Calculated properties

a freestanding ZrO2 membrane with (110) faces and 8 cation layers, derived from the polar oIII polymorph (Pca2_1) (P ∥ c, 2 H2O(ads) per face, 37 Å² cell) was studied in one-shot HSE06 on r2SCAN+rVV10 orbitals and geometries (remark: this method missed its lab check; sensitive to the arrangement of H; the k-mesh can miss a band edge), where its ionisation energy I from bulk Ev (mean of top and bottom faces) equals 7.42 eV.